DFT results

When gallium on the arsenic site near the interface of Al2O3 on cation-terminated In0.5Ga0.5As(001) (distance into In0.5Ga0.5As from interface 1 of 2.6 Å, interface 1 being the upper (001) face of In0.5Ga0.5As with cation termination, against Al2O3, neighbours 2 Ga + 2 In) is calculated with TASK (remark: one site in one model; a metastable level in HSE06; includes a wider rearrangement of the stack; the same calculation in HSE06 missed its lab check), the transition level above valence band of In0.5Ga0.5As (-1/-2) is 0.81 eV.